With PBEsol, we obtain for the (110) surface plane of AlRu$_{4}$Ta$_{2}$Ti (space group P4/mmm) (film thickness 10.9 Å) an average DOS within approximately ±0.2 eV of the Fermi level of 0.490 states/eV per atom.